First-principles data

Task: estimate the HSE06 result for Ni3BiO6 (space group C2/m, no. 12).
Answer: computed band gap 0.3 eV

Task: estimate the PBE0 result for Zr2ThF12 (space group C2/m, no. 12).
Answer: computed band gap 8.9 eV

Q: What does r²SCAN give for Sn3AlIn2Li3 (space group P3m1, no. 156)?
A: The computed band gap is 0.2 eV.

Task: estimate the r2SCAN+rVV10 result for VYI6 (space group R-3, no. 148).
Answer: computed band gap 0.2 eV

Task: estimate the r2SCAN+rVV10 result for TlCsCl3 (space group P2_1/c, no. 14).
Answer: computed band gap 1.4 eV
Experimentally, TlCsCl3 (perovskite) has an optical gap of 2.5 eV (approximate).

Q: What does an optimally tuned hybrid with spin-orbit coupling give for CuLi3S2 (space group Ibam, no. 72)?
A: The computed band gap is 4.0 eV.

Task: estimate the evGW0 result for GaCsS2-mC16 (space group C2/c, no. 15).
Answer: computed band gap 5.2 eV

Task: estimate the r2SCAN+U result for Mn2GeRuO6 (space group R-3, no. 148).
Answer: computed band gap 0.2 eV

Q: What does r2SCAN+rVV10 give for LaI2 (space group P2_1/m, no. 11)?
A: The computed band gap is 0.4 eV.
As measured, LaI2 (I4/mmm) has a band gap of 0 eV (metallic, no gap).

Task: estimate the HSE06 result for K4Ru2OCl10 (space group I4/mmm).
Answer: computed band gap 1.6 eV

Q: What does r2SCAN0 give for RaBa2Cl6 (space group P-3m1)?
A: The computed band gap is 7.7 eV.

Task: estimate the an optimally tuned hybrid result for LiNaSi3O7 (space group C222_1, no. 20).
Answer: computed band gap 8.6 eV